Computed values

| Compound | System | Functional | Remark | Result |
|---|---|---|---|---|
| near-interfacial V_O defect with one N atom added, a-Al2O3 on a-InGa3Zn2O8 | depth in a-Al2O3 = 5.2 Å, relative to interface 1 | HSE06 | one site in one model; a lower structure may be missing; the defect moves or rebonds away from this site; includes a wider rearrangement of the stack; not checked against measurements | energy of reaction for passivation, atoms referenced to N2 molecules, Fermi energy at midgap of a-InGa3Zn2O8 (negative = exothermic) 1.81 eV; ΔE_pass for NH3 → passivated defect + 3/2 H2, EF at midgap of a-InGa3Zn2O8 (negative = exothermic) 2.92 eV |
| near-interfacial V_O defect with one N atom added, a-Al2O3 on a-InGaZnO4 | depth in a-InGaZnO4 = 2.4 Å, relative to interface 1 | HISS | one site in one model; a nearby site is lower; a lower state of another sort isn't counted; a lower structure may be missing; includes a wider rearrangement of the stack; not checked against measurements | energy of reaction for passivation, atoms referenced to N2 molecules, Fermi energy at midgap of a-InGaZnO4 (negative = exothermic) -1.50 eV; ΔE_pass for NH3 → passivated defect + 3/2 H2, EF at midgap of a-InGaZnO4 (negative = exothermic) -0.28 eV |